When TaVO5 in Pmm2 is calculated with HSE06, the calculated smallest direct gap is 2.632 eV.